Computed values

Within PET-OMat-S (machine-learned potential), the neutral germanium vacancy (next to 2 S and 4 Se) in Sn₂Ge₃S₂Se₃ in Cm, no. 8 (30-atom cell, μi = μi(pure element)) is found to have a formation energy E_f of 0.24 eV.
Ag5Al3 in P-4m2 was studied in OFR2, where its DOS within ~0.4 eV of EF equals 0.272 states/eV per atom.